First-principles data

Li₂NbO₆Ta in R3̄, (112̄0) surface, film thickness 7.8 Å / GGA-PBE / E_vac − E_VBM 6.91 eV
CGe₂Si₃ in I4̄m2, (100) surface, film thickness 3.6 Å / GGA-PBEsol / E_vac − E_VBM 4.32 eV
AlGa₂P₂Sb in P3m1, (112̄0) surface, film thickness 4.1 Å / HSE03 / E_vac − E_VBM 5.75 eV
C₂Si in P3m1, (112̄0) surface, film thickness 4.4 Å / HSE03 / E_vac − E_VBM 5.20 eV